| Formula | Symmetry | System | Functional | Remark | Result |
|---|---|---|---|---|---|
| ordered Hf0.5Zr0.5As0.5P0.5 | P-6m2, No. 187 | - | optB88-vdW | - | density of states within about 0.4 eV of the Fermi level 0.288 states/eV per atom |
| Ca5Ir2Bi | Fmmm | - | N12 | - | density of states within about 0.4 eV of the Fermi level 0.468 states/eV per atom |
| TiS2 | P42/mnm | - | LDA | - | density of states within about 0.4 eV of the Fermi level 0.233 states/eV per atom |
| Hf6Zr2C3N5 | Cm, No. 8 | neutral antisite Zr on the Hf sublattice (ZrHf) (site 1 of 6), simulation box of 48 atoms | r2SCAN | - | density of states within about 0.4 eV of the Fermi level 0.238 states/eV per atom |
| Ta2VN3 | P-6m2 | neutral B interstitial, 24-atom cell | r2SCAN | - | density of states within about 0.4 eV of the Fermi level 0.322 states/eV per atom |
| HfZnAl2 | P4/mmm, No. 123 | Zn-site In (InZn), site fraction 1/8 | LDA | - | density of states within about 0.4 eV of the Fermi level 0.271 states/eV per atom |
| MgHfBi | I4/mmm | Ti substituting for Hf, 1 in 10 | PBEsol | - | density of states within about 0.4 eV of the Fermi level 0.465 states/eV per atom |
| Pd3Te2 | Cmcm, No. 63 | - | TM | - | density of states within about 0.4 eV of the Fermi level 0.559 states/eV per atom |
| La3GeSe2 | C2/m | Sb substituting for Ge, 1 in 5 | r2SCAN+SOC | - | density of states within about 0.4 eV of the Fermi level 0.383 states/eV per atom |
| BaNi4O8 | R-3m, No. 166 | Ni-site Br (BrNi) (site 2 of 2), site fraction 1/8 | PBEsol | - | density of states within about 0.4 eV of the Fermi level 0.578 states/eV per atom; spin polarisation near the Fermi level 54.09 %; net spin moment of the cell 4.984 μB; largest spin moment on one atom 1.194 μB |
| Sc8CuC4 | P-1 | Mg substituting for Sc (site 1 of 2), 1 in 16 | PBEsol | doubtful: it relaxed to a cell whose proportions differ from the given one's by over 8% | density of states within about 0.4 eV of the Fermi level 0.740 states/eV per atom |
| ZrNbRu2 | P4/mmm, No. 123 | - | LDA | - | density of states within about 0.4 eV of the Fermi level 1.010 states/eV per atom |
| Ba2CaAu | R3m, No. 160 | - | r2SCAN | - | density of states within about 0.4 eV of the Fermi level 1.057 states/eV per atom |
| Cu2Ag3Al4 | Fmm2, No. 42 | - | WC | - | density of states within about 0.4 eV of the Fermi level 0.300 states/eV per atom |
| Y4Zn3Sn | R-3m, No. 166 | Y-site Er (ErY) (next to 1 Sn, 6 Y and 7 Zn), site fraction 1/16 | PBEsol | - | density of states within about 0.4 eV of the Fermi level 0.825 states/eV per atom; spin polarisation near the Fermi level -15.93 %; net spin moment of the cell 2.656 μB; largest spin moment on one atom 2.490 μB |
| IrCoGe4 | P4/mmm, No. 123 | Ir-site Pt (PtIr), site fraction 1/4 | r2SCAN | - | density of states within about 0.4 eV of the Fermi level 0.350 states/eV per atom |